Calculated properties

formula  system  functional  remark  result
otherwise H-passivated Si(001)-2×1 surface  reaction SbH3(g) → SbH2* + H* (dissociative adsorption) at the two atoms of one dimer (bare Si and bare Si), 2.36 nm² supercell  transition-state theory on rev-vdW-DF2//r2SCAN+rVV10  r2SCAN+rVV10 missed its lab check on barriers  log10 of the rate constant of crossing the barrier in s⁻¹ (from the adsorbed state, 1000 °C) 11.8
α-cristobalite SiO2(101) functionalized with 4.9 NH2 groups per square nanometer  reaction NH2* + aniline → NHPh* + NH3 (surface group's replacement), cell area 1.63 nm²  transition-state theory on HSE06-D3(BJ)//r2SCAN+rVV10  not checked against measurements; the surface is metastable, as it has a lower form  log10 of the rate constant of crossing the barrier in s⁻¹ (from the adsorbed state, 100 °C) -7.9; log10 of the rate constant of crossing the barrier in s⁻¹ (from the adsorbed state, 200 °C) -3.6; log10 of the rate constant of crossing the barrier in s⁻¹ (from the adsorbed state, 300 °C) -0.8; log10 of the rate constant of crossing the barrier in s⁻¹ (from the adsorbed state, 400 °C) 1.1
hydrogen-covered Si0.5Ge0.5 (001) surface with 2×1 periodicity, apart from the reaction site, with in-plane lattice constrained to silicon (ε = −2.0%)  reaction Ge2H6(g) → GeH3* + GeH3* (dissociative adsorption; GeH3 goes to the Si atom and GeH3 to the Ge atom) at the two atoms of one dimer (bare Si and bare Ge), 2.36 nm² supercell  transition-state theory on HSE06-D3(BJ)//r2SCAN+rVV10 with a ωB97M-V cluster correction  r2SCAN+rVV10 missed its lab check on barriers; a lower path may exist; one random arrangement of the alloy  log10 of the rate constant of crossing the barrier in s⁻¹ (from the adsorbed state, 800 °C) 7.9; log10 of the rate constant of crossing the barrier in s⁻¹ (from the adsorbed state, 1000 °C) 8.6